Calculated properties

Task: estimate the r2SCAN meta-GGA result for the recoil ejection of HfF from the surface of HF-dosed clean amorphous HfO<sub>2</sub>, 0.8 HF/nm² (HfF launched as a whole along the outward normal, its Hf having 5 bonds to surface O and lying 2.00 Å below the outermost atom, 1.19 nm² surface cell, T = 0 K) (remark: a learned potential made the glass; on a coarse k-mesh that may miss the band edges).
Answer: calculated initial band gap of the slab (before the kick) 4.41 eV